First-principles data

crystal	space group	system	method	frequency below which phonons contribute 50% of κL [cm^-1]	frequency below which phonons contribute 90% of κL [cm^-1]
La3MgAlSe7	#173	at T = 600 K	r2SCAN+rVV10	31	94
Ba2LuSbO6	#225	at T = 600 K	r2SCAN meta-GGA	74	209
Ba3TaAs3O	Pnma	at 300 K	r2SCAN+rVV10	32	75
NbOI2	#5	at T = 600 K	r2SCAN+rVV10	59	322
Ba2OI2	#72	at T = 600 K	r2SCAN+rVV10	32	244
Ba2GeN2	#64	at T = 300 K	r2SCAN meta-GGA	39	202
AgCuHgSiSe4	#82	at T = 300 K	r2SCAN meta-GGA	20	72
TiV2O4	#227	at T = 600 K	r2SCAN+U	95	218
Ba2ZrTiO6	#225	at T = 300 K	r2SCAN meta-GGA	113	276
CaGeWO6	#163	at T = 600 K	r2SCAN meta-GGA	59	162
SrGaAlTe4	P4/nbm	at 600 K	r2SCAN+rVV10	32	80
LiRaYS3	#63	at T = 300 K	r2SCAN meta-GGA	49	154
Ba3SiS5	#140	at T = 300 K	r2SCAN+rVV10	39	154
BaCaF2	R-3m	at 300 K	r2SCAN meta-GGA	39	91
kieserite-type FeSO4·H2O	-	at T = 300 K	r2SCAN+U	58	187
AuGaS2	#9	at T = 300 K	r2SCAN meta-GGA	29	91
In2O(PO4)	#2	at T = 600 K	r2SCAN meta-GGA	54	228
LiScPdGe	#216	at T = 600 K	r2SCAN meta-GGA	66	121
Gd3InO6	#36	at T = 600 K	r2SCAN meta-GGA	46	155
Dy2OS2	#62	at T = 600 K	r2SCAN meta-GGA	43	135
KZn4SbO7	#186	at T = 600 K	r2SCAN meta-GGA	61	151
CoMnO3	#148	at T = 600 K	r2SCAN+U	95	221
Li2Ti6O13	C2/m	at 300 K	r2SCAN meta-GGA	70	265
CaBe2N2	#140	at T = 600 K	r2SCAN meta-GGA	300	613
ZnSnSbAs	#24	at T = 600 K	r2SCAN+rVV10	35	84
KGdW2O8	#15	at T = 300 K	r2SCAN meta-GGA	54	385
ScWN3	P21/m	at 600 K	r2SCAN meta-GGA	72	307
YF3	#165	at T = 300 K	r2SCAN meta-GGA	74	214
spinel Zr3N4	-	at T = 600 K	r2SCAN meta-GGA	57	223
NaGeNbO5	#14	at T = 300 K	r2SCAN meta-GGA	57	299
ScNbCo2Bi2	#31	at T = 300 K	r2SCAN meta-GGA	61	102
Li2TaNbO6	#146	at T = 300 K	r2SCAN meta-GGA	75	186